Task: estimate the DFT (PBEsol) result for zircon-type VYbO4(110) (film 4.9 angstroms in thickness).
Answer: E_surf 0.72 J/m²

Q: What does WC give for SnPd2BaSb(010) (space group #11) (film 4.7 angstroms in thickness) (remark: doubtful: it includes the strain energy of another functional's geometry)?
A: The E_surf is 0.86 J/m².

Q: What does DFT (r2SCAN) give for Ir8Fe3(100) (space group #12) (film 4.1 angstroms in thickness) (remark: doubtful: it includes the strain energy of another functional's geometry)?
A: The E_surf is 3.01 J/m².

Q: What does PET-OMat-S (machine-learned potential) give for Cr5V3(110) (space group #123) (film 6.1 angstroms in thickness)?
A: The E_surf is 3.01 J/m².

Q: What does hybrid DFT (HSE06) give for Pt3RhV2(110) (space group #25) (film 6.6 angstroms in thickness) (remark: doubtful: it includes the strain energy of another functional's geometry)?
A: The E_surf is 2.21 J/m².

Q: What does r²SCAN+SOC give for Rh3Ir(111) (space group #221) (film 8.8 angstroms in thickness)?
A: The E_surf is 2.31 J/m².

Task: estimate the r²SCAN+D3(BJ)-ATM result for ZnYAsO(11-20) (space group #166) (film 5.9 angstroms in thickness).
Answer: E_surf 1.08 J/m²

Task: estimate the DFT (r2SCAN) result for Ga2IrSr2(010) (space group #12) (film 6.5 angstroms in thickness).
Answer: E_surf 0.86 J/m²